Task: estimate the ωB97X-D3(BJ) result for gaseous Co(OAc)2⁻ (triplet, rearranged, anion of: bis(acetato)cobalt).
Answer: d_min(Co–O) 1.925 angstrom

Q: What does ωB97X-D3(BJ) give for gaseous Co(acac)3⁻ (quartet, anion of: tris(acetylacetonato)cobalt)?
A: The min. Co-O distance (centre to ligand) is 2.090 angstrom, the largest Co–O separation between centre and ligand is 2.095 angstrom, the smallest oxygen–cobalt–oxygen angle is 87 deg and the max. bond angle O-Co-O is 178 deg.